Computed values

When HfZr2CN2 (space group Imm2, #44) is calculated with PET-OMAD-S (machine-learned potential), the shear modulus (VRH average) is 150.5 GPa and the Young's modulus (Voigt–Reuss–Hill average) is 372.1 GPa.
We ran DFT (LDA) on the N_S defect (site 1 of 4) in TaNb3S4Se4 (space group P3m1, #156) (8.33% N-doped) (remark: doubtful) and found that its electronic DOS in a window of about ±0.4 eV centered on the Fermi energy is 0.682 states/eV per atom.
When Ge3SnSi2N8 (space group R-3m, #166) is calculated with DFT-PBE, the hole eff. mass (directional harmonic avg.) is 0.689 m0, the shear modulus (VRH average) is 167.9 GPa, the Young's modulus (Voigt–Reuss–Hill average) is 403.6 GPa, the C11 is 478.1 GPa, the C12 is 120.5 GPa and the C13 is 85.22 GPa.
We ran GFN1-xTB (tight binding) on Ga substituting for Si (site 3 of 7) in Si7CGe6 (space group Cm) (7.14% Ga) and found that its electronic DOS in a window of about ±0.4 eV centered on the Fermi energy is 0.193 states/eV per atom.
We ran PBE+D3(BJ) on an isolated sheet of In2SeS (space group Cm, #8) (2 layers thick) and found that its cleaving energy is 0.31 J/m^2.
We ran DFT-PBE on a (010)-oriented surface of Al3P2As (space group Imm2, #44) (t_film = 11.8 Å) and found that its ⟨dNN⟩ is 2.378 Å, its slab thickness between the outermost nuclei is 10.25 Å and its closest atom–atom distance is 2.345 Å.
We ran DFT (LDA) on a (001)-oriented surface of MnP-type PdSi (space group Pnma, #62) (t_film = 6.1 Å) (remark: doubtful: it includes the strain energy of another functional's geometry) and found that its E_surf is 1.88 J/m^2.
We ran DFT-PBEsol on the Al_Ga^0 defect in GaAl2 (space group C2/c, #15) (cell size N_atoms = 36) and found that its average outward relaxation of the first-neighbor shell around the defect is -0.010 Å and its maximum host-atom displacement is 0.021 Å.
We ran rigid-ion Morse (force field) on a (100)-oriented surface of rutile TiO2 (space group P42/mnm, #136) (t_film = 6.9 Å) and found that its E_surf is 1.84 J/m^2. In the lab, TiO2 (rutile, P42/mnm) shows a mean surface energy of 2.2 J/m² (surface enthalpy).
When an isolated sheet of alpha-Pb3SO6 (2 layers thick) is calculated with DFT (r2SCAN), the ionization potential is 6.74 eV.
We ran DFT-PBEsol on an isolated sheet of HfTi2ZrSe7Te (remark: doubtful) and found that its electronic DOS in a window of about ±0.4 eV centered on the Fermi energy is 0.253 states/eV per atom.
We ran DFT (LDA) on the V_Te^0 defect (site 3 of 6) in a sheet of BiSb3Te6 (supercell size: 20 atoms, reference: pure elements) and found that its ΔEf is 1.81 eV.
We ran DFT-PBE on a (100)-oriented surface of SrIn2Al2 (space group Imm2, #44) (t_film = 7.1 Å) and found that its E_surf is 0.60 J/m^2.
We ran DFT-PBE on the (11-20) surface of GaAlN2 (space group P3m1) (6.3 Å film) (remark: doubtful: it includes the strain energy of another functional's geometry) and found that its E_surf is 2.00 J/m^2.
We ran DFT-PBEsol on a (110)-oriented surface of zinc blende HfC (space group F-43m, #216) (t_film = 8.9 Å) (remark: doubtful) and found that its electron work function is 3.11 eV. In the lab, HfC (Fm-3m) shows a work function of 3.4 eV.
We ran DFT-PBE on a zinc atom occupying a boron lattice site in B₂Te₅ (space group I4/m, #87) (6.25% Zn) and found that its cell parameter a is 7.945 Å, its unit-cell parameter c is 6.222 Å, its average bond length at the dopant site (4 nearest neighbors) is 2.623 Å and its lattice volume change on a per-atom basis is 0.032 %.
We ran DFT-PBEsol on a neutral Ti-on-Cu antisite in Ti2CuAl (space group Pmmm) (32-atom cell) and found that its average outward relaxation of the first-neighbor shell around the defect is 0.026 Å and its maximum host-atom displacement is 0.089 Å.
When a (110)-oriented surface of L10 NiFe (t_film = 8.7 Å) is calculated with DFT-PBEsol, the E_surf is 2.76 J/m^2.
When a (110) slab of CdTe (around 14 Å in thickness) is calculated with DFT-PBEsol, the cell parameter a is 4.575 Å, the b-axis length is 6.470 Å, the ⟨dNN⟩ is 2.768 Å and the separation of the outermost nuclei along the surface normal is 11.91 Å.
We ran TPSS on a neutral Zr-on-Ti antisite in ZrTiN2 (space group R-3m) (28-atom cell) and found that its electronic DOS in a window of about ±0.4 eV centered on the Fermi energy is 0.394 states/eV per atom.
When the (10-10) surface of PdNi2 (space group P-3m1) (6.9 Å film) is calculated with DFT-PBE (remark: doubtful), the E_surf is 1.76 J/m^2.
When a (100)-oriented surface of Co2ZrSi2 (space group I4/mmm, #139) (t_film = 5.6 Å) is calculated with revPBE, the E_surf is 2.53 J/m^2.
When In substituting for Mo in TiMoS4 (space group P-6m2) (1 in 4) is calculated with GFN1-xTB (tight binding) (remark: doubtful: it relaxed to a cell whose proportions differ from the given one's by over 8%), the electronic DOS in a window of about ±0.4 eV centered on the Fermi energy is 0.778 states/eV per atom.
We ran EAM (force field) on a (110)-oriented surface of Au (space group Im-3m, #229) (t_film = 11.7 Å) and found that its E_surf is 1.21 J/m^2. When Au (Fm-3m) is measured, the mean surface energy is 1.35 J/m².